a neutral Mg atom interacting with a neutral Ga atom in vacuum (most stable electronic state found, plus sign indicates excess positive charge on the Ga side) was studied in scalar-relativistic r2SCAN, where its dipole moment (0.2 Å apart) equals -0.12 D, its dipole moment (0.25 Å apart) equals -4.74 D, its dipole moment (0.3 Å apart) equals -4.04 D, its dipole moment (0.35 Å apart) equals -2.14 D, its dipole moment (0.4 Å apart) equals 0.16 D and its dipole moment (0.45 Å apart) equals 0.60 D.